Compound  System  Functional  Remark  Cu 2p3/2 BE (vs. EF, one-point calibration to experiment) [eV]  EB(Cu 2p3/2) − EB(substrate Cu 2p3/2) [eV]
Cu(111) (clean surface)  surface Cu atom (bonded to 9 Cu, and to Mo of the adsorbate; level with the adsorbate-free surface's top heavy atom) beside the adsorbed product of the step MoCl4* → MoCl3* + Cl* (earlier: MoCl5 dissociates at its bond to Cl), at a coverage of 1.14/nm²  PBEsol ΔSCF on r2SCAN+rVV10 geometries  its lab check passed, but had no case like this; the product may have lower forms  932.62  -0.19